Calculated properties

* KMnAlO4 (potassium manganese aluminum oxide) (space group #10): r2SCAN+U average K Bader charge 0.87 e, average Mn Bader charge 1.98 e, average Al Bader charge 2.58 e, average O Bader charge -1.36 e
* intermetallic Ca2ZnAl (space group #38): DFT-r2SCAN average Ca Bader charge 1.30 e, average Zn Bader charge -1.52 e, average Al Bader charge -1.08 e
* W6Fe6C (space group Fd-3m): DFT-r2SCAN average W Bader charge 0.43 e, average Fe Bader charge -0.13 e, average C Bader charge -1.76 e
* Ag4Br2Cl2F (space group C2/m): r2SCAN+rVV10 average Ag Bader charge 0.66 e, average Br Bader charge -0.40 e, average Cl Bader charge -0.53 e, average F Bader charge -0.77 e